{"formula": "gas-phase dissociative electron attachment e⁻ + WO2Me → W(O)Me⁻ + O", "xc": "CCSD(T)//ωB97X-D3(BJ)", "remark": "not checked against measurements; some of this molecule's thresholds have a large triples correction", "thermochemical threshold at 0 K [eV]": 6.03}
{"formula": "As2Se3", "sg": "C2/m", "case": "Si on Se's site, on the 4i site with 3 As neighbours at a mean 2.64 Å", "xc": "r2SCAN+rVV10 with HSE06 band edges", "remark": "a further charge may be stable; this method missed its lab check", "max. stable charge state q [e]": 0.00, "lowest stable net charge [e]": -2}
{"formula": "amorphous Al2O3 with 7.2 OH per nm²", "case": "etch step *Al + *OH + HCl(g) + H2O(g) → *Al-Cl + H2O(g) + H2O(g) (HCl turning OH into H2O, with H2O as the proton's relay), 1.11 nm² cell", "xc": "r2SCAN+rVV10", "remark": "one patch of a glass that a learned potential made; other bonds change too; the surface is metastable, as it has a lower form", "product-state length of the new Al-Cl bond [Å]": 2.14}
{"formula": "gas-phase dissociation IrCp(CO)⁺ → IrCp + CO⁺", "xc": "ωB97M-V//ωB97X-D3(BJ)", "remark": "not checked against measurements", "dissociation energy D_0 [eV]": 10.09}
{"formula": "La3Sn4", "sg": "No. 63", "case": "r2SCAN structure, axes a < b < c", "xc": "r²SCAN", "areal ballistic conductance for transport normal to the (001) plane [×10¹⁵ S/m²]": 0.226, "areal ballistic conductance for transport normal to the (100) plane [×10¹⁵ S/m²]": 0.207, "areal ballistic conductance for transport normal to the (010) plane [×10¹⁵ S/m²]": 0.148, "areal ballistic conductance for transport normal to the (110) plane [×10¹⁵ S/m²]": 0.205, "areal ballistic conductance for transport normal to the (101) plane [×10¹⁵ S/m²]": 0.211, "areal ballistic conductance for transport normal to the (011) plane [×10¹⁵ S/m²]": 0.176}
{"formula": "beta-silicon nitride", "case": "zirconium-for-silicon substitution, charge 0, atom: Si with 4 N at 1.68 to 1.74 Å, 3.2 Å from the defect", "xc": "HSE06 ΔSCF on r2SCAN geometries", "remark": "such values missed their lab check; the frozen core may make Si's shifts 10 to 20% too large", "Si 2p binding energy shift with respect to the pristine bulk [eV]": -0.24}
{"formula": "low-density a-InGaZnO4 model with ρ = 5.53 g·cm⁻³", "case": "In atom (with a share of the trapped electrons; neighbours O at 2.22, 2.31, 2.36 and 2.43 Å; nearest metal Zn at 2.96 Å; 2.47 Å from the defect) at interstitial H (charge -1; as a hydroxyl; nearest metals Zn at 2.4 Å, In at 2.5 Å, In at 2.5 Å, In at 2.6 Å and Ga at 2.9 Å)", "xc": "r²SCAN", "remark": "such values missed their lab check, which had only other elements; a learned potential made the glass; it may ionize in a larger cell; metals trap two of the electrons, and in HSE06 such forms are almost never as stable as charge +1", "indium-115 quadrupolar coupling C_Q [MHz]": 169, "EFG asymmetry parameter η": 0.67}
{"formula": "reaction Ru(CH3)Cp(CO)* → Ru(CH3)(CO)* + (Cp)* on Ru(0001)", "xc": "r2SCAN+rVV10//rev-vdW-DF2", "remark": "this method puts whole depositions too far uphill", "reaction energy for separately adsorbed reactants and products [eV]": -0.64}